Simulation summary

formula  system  method  calculated band gap [eV]
tetragonal O₃PbTi  +3.6% uniaxial strain along [001], other dimensions held  GW (G₀W₀@PBE)  3.9